Computed values

Within PET-OMAD-S (machine-learned potential), Sr$_3$Mg$_2$Au$_3$Sn in Amm2, #38 (remark: without LO-TO splitting) is found to have a highest phonon wavenumber at q = 0 (without LO–TO splitting) of 221 1/cm.
In$_\text{Mo}$ (3-fold site) in HfMoCN in P31m, #157 (sublattice concentration 1/9) was studied in PBEsol, where its substitution energy E$_{sub}$ equals 1.8 eV.